Formula; Symmetry; Functional; Atomic volume [Å³/atom]
HfZrP2S2; Imm2; r²SCAN; 17.9
C11H9BrN4S; Pc; r²SCAN+rVV10; 10.7
LaMg2GeN; Cmcm; r²SCAN; 18.9
NdTmH2Br4; P-6m2; r²SCAN+rVV10; 22.6